an O vacancy with 2 N in place of 2 O beside it near the interface of amorphous HfO2 on amorphous InGa3Zn2O8, 0.2 Å into the amorphous HfO2 from interface 1 by HSE06 (remark: one site in one model) -> net spin moment (charge state +4) 2 μB, largest Hirshfeld spin of one atom, on N (charge state +4) 0.95 μB
regular C-C bond with added 2 H near the interface of SiO2 on the polar faces of 4H-SiC (model 4), at a depth of 1.1 Å in 4H-SiC, measured from interface 1 between its Si face (0001) and SiO₂ by HSE06 (remark: one site in one model; the passivant doesn't stay bonded at the defect; the defect moves or rebonds away from this site) -> net spin moment (charge state +4) 0.00 μB
interstitial H near the interface of SiO₂ on Si₀.₇₅Ge₀.₂₅(001) strained to Si, 3.9 Å into the Si₀.₇₅Ge₀.₂₅ from interface 2, 2 Si neighbours at charge +1, 1 Si at charge -1 by HSE06 (remark: one site in one model) -> net spin moment (charge state +1) 0.00 μB, length of the H atom's shortest bond, to Si (charge state +1) 1.591 Å, intrinsic atomic orbital (IAO) charge of the H atom (charge state +1) -0.14 e
near-interface O vacancy with 2 incorporated H atoms in an amorphous Al₂O₃/bixbyite In₂O₃(001) stack, located in bixbyite-type In₂O₃ at a distance of 2.4 Å from interface 1 by HSE06 (remark: one site in one model) -> net spin moment (charge state +2) 0.00 μB
H interstitial at the a-SiO₂/a-InGaZnO₄ interface, structural model 2, 0.4 Å deep in the amorphous SiO₂ measured from interface #2, number of bonds: 1 to O for charge +1 e, 1 to Zn for charge -1 e by HSE06 (remark: one site in one model; the H stays a proton, with its electrons on the stack's own atoms) -> net spin moment (charge state 0) 1 μB, length of the H atom's shortest bond, to O (charge state 0) 0.990 Å, intrinsic atomic orbital (IAO) charge of the H atom (charge state 0) 0.30 e, largest Hirshfeld spin of one atom, on Zn (charge state 0) 0.49 μB
threefold-coordinated N with a dangling bond (bonded to three Al) near the Al₂O₃/Al₀.₂₅Ga₀.₇₅N(0001) interface, interface 2 (Al₂O₃ on N-polar Al₀.₂₅Ga₀.₇₅N(000-1)), 1.3 Å into the Al₀.₂₅Ga₀.₇₅N by HSE06 (remark: one site in one model) -> net spin moment (charge state -1) 0.00 μB, length of the N atom's shortest bond, to Al (charge state -1) 1.812 Å, intrinsic atomic orbital (IAO) charge of the N atom (charge state -1) -1.12 e
vanadium on Mo's site beside O on S's site in free-standing monolayer 2H-MoS2 by HSE06 (remark: the spin is unsure; such sites, shapes and spins missed their lab check) -> net spin moment (charge +1) 2 μB
hydrogen at an interstitial site near the junction of monoclinic-phase ZrO₂(001) and amorphous SiO₂, 0.9 Å deep in the amorphous SiO₂ measured from interface #1, number of bonds: 1 to O for charge +1 e, 1 to Si for charge -1 e by HSE06 (remark: one site in one model) -> net spin moment (charge state -1) 0.00 μB, length of the H atom's shortest bond, to Si (charge state -1) 1.464 Å, intrinsic atomic orbital (IAO) charge of the H atom (charge state -1) -0.20 e